Simulation summary

When marcasite-type RuSb2 (Pnnm) (+1.2% biaxial strain in the (001) plane) is calculated with DFT (PBE), the lowest zone-center optical phonon frequency (negative if imaginary) is 84.95 1/cm.